formula; space group; system; functional; remark; result
Ti₃VC₂N₂; P4/mmm; neutral titanium monovacancy (next to 4 C and 2 N), 32-atom cell, from the pure elements; PET-OMAD-S (machine-learned potential); -; formation energy E_f 5.8 eV
TlAt; Fm-3m; (001) surface, 7.0 Å film; HISS; doubtful: the k-points may have missed a band edge, or a crossing of bands; conduction band minimum below the vacuum level 2.7 eV